Computed values

| formula | case | theory | remark | s-like net spin within the atom's PAW radius [electrons] | spin-up minus spin-down p occupancy of the atom's PAW sphere [electrons] |
|---|---|---|---|---|---|
| amorphous InGaZnO4 | O atom (neighbours Ga at 1.85 Å (which has 3 O), Ga at 1.90 Å (4 O), In at 2.19 Å (5 O); 3.07 Å from the defect) at an O vacancy (charge +1; the missing O was bonded to 1 In, 1 Ga and 2 Zn; nearest metals Ga at 1.9 Å, Zn at 2.2 Å, Zn at 2.3 Å, In at 2.5 Å and Zn at 3.3 Å) | LAK on r²SCAN geometries | a learned potential made the glass; it may ionize in a larger cell; this form is never the stable one in HSE06 | 0.007 | 0.042 |
| gallium zinc oxide (amorphous, 2 Ga per 1 Zn) | O atom (neighbours Zn at 1.86 Å (which has 3 O), Zn at 1.90 Å (4 O), Zn at 1.91 Å (4 O); 2.55 Å from the defect) at interstitial H (charge 0; as H on metal; nearest metals Zn at 1.7 Å, Zn at 2.8 Å, Ga at 3.2 Å, Ga at 3.3 Å and Ga at 3.4 Å) | r2SCAN | a learned potential made the glass; this form is never the stable one in HSE06 | 0.004 | 0.181 |